crystal & symmetry & case & functional & remark & result & expt. \\
\hline
LiBe$_2$SiGe & P4/nmm & biaxial ε$_∥$ = -0.5%, (001) plane & DFT (PBEsol) & doubtful & density of states within about 0.2 eV of the Fermi level 0.201 states/eV per atom & - \\
L12 Fe$_3$Pd & Pm$\bar{3}$m & - & BLYP & - & lowest optical phonon at the zone centre (negative if imaginary) 82.88 cm⁻¹ & - \\
FeCo$_2$ & C2/m & biaxial ε$_∥$ = +3%, (001) plane & DFT (PBEsol) & - & density of states within about 0.2 eV of the Fermi level 1.095 states/eV per atom; spin polarisation near the Fermi level -66.14 %; largest spin moment on one atom 2.495 μB; energy relative to the unstrained cell 14.36 meV/atom; mean in-plane stress, positive in tension 6.156 GPa & - \\
ordered Ta$_{0.5}$Nb$_{0.5}$C & P$\bar{6}$m2 & - & DFT (PBE) & - & density of states within about 0.2 eV of the Fermi level 0.842 states/eV per atom; mean Fermi velocity 3.280 10⁵ m/s & - \\
indium orthoniobate (InNbO$_4$) & Cmmm & - & DFT-LDA & - & mean electron mass 0.67 m_e & - \\
CoNi$_2$Ge$_6$ & P$\bar{3}$m1 & - & TPSS & - & density of states within about 0.2 eV of the Fermi level 0.371 states/eV per atom & - \\
SiO2 & C2/c & - & hybrid DFT (HSE06) & - & calculated band gap 7.3 eV & SiO2 (quartz, P3121): band gap = 9.0 eV (approximate) \\
Al4HfZrC5 & R3m & - & MACE-MPA-0 (machine-learned potential) & without LO-TO splitting & top optical phonon 698 cm-1 & - \\
Pb$_2$MgIrO$_6$ & Fm$\bar{3}$m & - & DFT-LDA & - & density of states within about 0.2 eV of the Fermi level 0.518 states/eV per atom & - \\
ordered Hf$_{0.75}$Zr$_{0.25}$O$_2$ & P1 & - & SevenNet-l3i5+D3(BJ) (machine-learned potential) & - & bulk modulus 175 GPa & - \\
B2 NbRu & Pm$\bar{3}$m & using the HfRu cell parameters & revPBE & - & density of states within about 0.2 eV of the Fermi level 1.838 states/eV per atom; mean Fermi velocity 2.811 10⁵ m/s & - \\
La$_2$YLuO$_6$ & P3m1 & - & DFT (PBEsol) & - & bulk modulus 135 GPa & - \\
Bi$_2$RuFeO$_6$ & R3 & biaxial ε$_∥$ = +3%, (0001) plane & DFT (PBEsol) & - & net moment 0.4 μB/atom & - \\
Ag4AsH & R-3m & - & PET-MAD-S 1.6 (machine-learned potential) & - & lowest optical phonon at the zone centre (negative if imaginary) -522.3 cm⁻¹ & - \\
BaAgNi$_2$F$_7$ & Imma & - & DFT (r2SCAN) & - & largest spin moment on one atom 1.760 μB & - \\
MgPbO2 & P4mm & - & LDA (VWN) & - & hole mass (harmonic mean over directions) 1.139 m_e & - \\